Computed values

| Formula | Space group | Case | experiment | Theory | Remark | Result |
|---|---|---|---|---|---|---|
| hexagonal RuAg(11-20) surface | No. 187 | 4.0 Å film | - | DFT (PBEsol) | - | DOS within ~0.2 eV of EF 1.635 states/eV per atom |
| diamond-cubic Ge | No. 227 | - | shear modulus 54.5 GPa (isotropic aggregate from single-crystal elastic data), Young's modulus 133 GPa (single crystal, 298 K, whisker, along its axis), C11 129 GPa (cubic, single crystal, 298 K), C12 48 GPa (diamond), C44 68.3 GPa (single crystal, 300 K), Poisson's ratio 0.278 (diamond cubic, 125 to 375 K) | DFT (PBE) | doubtful | G_Hill 38.97 GPa; Hill-averaged Young's modulus 95.99 GPa; c11 99.40 GPa; c12 39.74 GPa; c44 46.60 GPa; VRH Poisson's ratio 0.232 |
| orthorhombic Ni2GeSi(010) surface | No. 26 | 11.3 Å film | - | DFT-LDA | - | vacuum work function 4.45 eV |
| Cd2SSe | Pmn21 | (100) surface, 4.2 Å film | - | DFT-LDA | - | electron affinity 4.00 eV |